Calculated properties

compound, space group, case, method, remark, result
dugganite-type Pb3Mn3P2TeO14, -, "neutral Pb vacancy, 46-atom cell", HSE06 hybrid DFT, not the ground state, theoretical largest energy gap near the Fermi level 2.437 eV; theoretical occupied-unoccupied gap 2.437 eV; total spin moment m_s of the cell 28 Bohr magnetons; highest spin magnetic moment among all atomic sites 4.302 Bohr magnetons
monoclinic KCu2TaSe4, "Pm, monoclinic", "neutral O interstitial defect, 32-atom cell", DFT (PBEsol), -, theoretical largest energy gap near the Fermi level 1.508 eV; theoretical occupied-unoccupied gap 1.508 eV